First-principles data

Formula; Space group; System; Functional; Remark; Result
witherite (BaCO3); Pnma; interstitial H, in the growth that favours it most; r2SCAN with HSE06 band edges; -; "defect formation energy ΔH_D,q (q = +1, E_F = E_V) -1.15 eV; defect formation energy ΔH_D,q (q = -1, E_F = E_V) 5.79 eV"
CsCN5; P21/c; (011) surface, ending in N over CsN, from the bulk band edges; r²SCAN; -; ionization potential (IP) 5.99 eV
kesterite ZnCu₂GeS₄; I-4, no. 82; vacant S site (Va_S), growth conditions most conducive to defect formation; r2SCAN with HSE06 band edges; further charges may be stable; "defect formation energy ΔH_D,q (q = +2, E_F = E_V) 2.31 eV; defect formation energy ΔH_D,q (q = 0, E_F = E_V) 1.54 eV"
ZnCdHg₂S₄; I-42m, no. 121; Li incorporated on the Zn sublattice (Li_Zn), growth conditions most conducive to defect formation; r2SCAN with HSE06 band edges; -; formation energy for E_F in the middle of the band gap 0.41 eV